Crystal  Method  Shortest distance across [Å]  Interface dipole [eV]
C2/m NbTe2(20-1) on P63mc ZnS(10-10) [4H polytype]  r2SCAN+rVV10  2.77  -0.51